We ran transition-state theory on optB88-vdW//r2SCAN+rVV10 on the reaction O-[C6H15Si]* + HfCp(NMe2)3 → O-Hf(C5H5)(NMe2)2* + [C6H15Si]NMe2 (HfCp(NMe2)3 = (cyclopentadienyl)tris(dimethylamido)hafnium) at a full inhibitor layer of butyl(dimethylamino)dimethylsilane (bound by SiMe2(nBu)(NMe2) + H* → SiC6H15* + C2H7N; 2.1 per nm²) on non-crystalline SiO2 with 4.1 surface OH groups per square nanometer (1.45 nm² cell, gas at 10 Pa) (remark: not checked against measurements; a higher saddle may lie on the way; from a constrained structure, not a true saddle; one patch of a glass that a learned potential made; the slab has a lower form; with estimated vibrations) and found that its log10 of the rate constant of the reaction from the adsorbed state in s⁻¹ (250 °C) is -20.1.